Calculated properties

compound; symmetry; method; magnetic moment per atom [μ_B/atom]
La6Co2Pt; P-31m; r2SCAN+rVV10; 0.00
Rb2OsCl4F2; No. 139; r2SCAN+rVV10; 0.00
stibivanite-2O (VSb2O5); -; r2SCAN+U; 0.00
K2LiMn(CO3)(PO4); P21/m; r2SCAN+U; 0.00
La2Pa2Te7; No. 44; r2SCAN+rVV10; 0.18
LiCeNp2Se4; No. 10; DFT (r2SCAN); 1.26
Cr3FeRh6; No. 11; DFT (r2SCAN); 0.00
ordered MnNiGe0.25Si0.75; No. 6; DFT (r2SCAN); 1.03
Na2CuBr4; C2/m; r2SCAN+rVV10; 0.00
TiPt5As; P4/mmm; DFT (r2SCAN); 0.00
Na3Tl3MnI8; No. 166; r2SCAN+U+rVV10; 0.00
Ag2CoV2S6; No. 12; DFT (r2SCAN); 0.27
CaMnGe2; No. 11; DFT (r2SCAN); 0.00
CaPbCu2F8; No. 82; DFT (r2SCAN); 0.00
Na2FeOsO6; No. 12; r2SCAN+U; 0.40
Ti2BiSb; No. 57; DFT (r2SCAN); 0.00